First-principles data

ωB97M-V/SMD//B3LYP-D4 gives the aqueous reaction H2O + H12Si6 (SMILES [SiH2]1[SiH2][SiH2][SiH2][SiH2][SiH2]1) → SiH2(OH)(SiH2SiH2SiH2SiH2SiH3) (undissociated molecules at 1 mol/L in pure water, no explicit solvent) (remark: checked against only a few measurements) a Gibbs energy of reaction at 25 °C of -40.9 kJ/mol and an electronic energy of reaction of -63.2 kJ/mol.
ωB97M-V/C-PCM//B3LYP-D4 gives Si(CH3)(OSiH3)3 + HCl → SiCl(CH3)(OSiH3)2 + SiH3(OH) (in water) (undissociated molecules at 1 mol/L in pure water, no explicit solvent) (remark: checked against only a few measurements) a Gibbs energy of reaction at 25 °C of 15.1 kJ/mol.
ωB97M-V/C-PCM//B3LYP-D4 gives the aqueous process yielding SiF3(OP(O)(OH)2) + SiF2(OH)2 from H3PO4 + SiF2(OH)(OSiF3) (undissociated molecules at 1 mol/L in pure water, no explicit solvent) (remark: checked against only a few measurements) a Gibbs energy of reaction at 25 °C of 14.8 kJ/mol.
r2SCAN-D4/SMD//B3LYP-D4 gives HF + GeHF(SiH3)2 → GeHF2(SiH3) + SiH4 (in water) (undissociated molecules at 1 mol/L in pure water, no explicit solvent) (remark: checked against only a few measurements; the continuum hydrates HF too weakly) a Gibbs energy of reaction at 25 °C of -55.8 kJ/mol.